DFT results

crystal & symmetry & functional & G$_H$ [GPa] & modulus of elasticity (Hill average) [GPa] & C11 [GPa] & C12 [GPa] & C13 [GPa] & C33 [GPa] \\
\hline
MgCdZn$_3$Te$_5$ & R3m, no. 160 & PET-OMat-S+D3(BJ) (machine-learned potential) & 16.33 & 43.46 & 67.68 & 30.98 & 27.32 & 79.23 \\